When the (010) surface plane of B4N3P in Cm (6.8 Å thick film) is calculated with r²SCAN, the γ_surf is 1.1 J m⁻².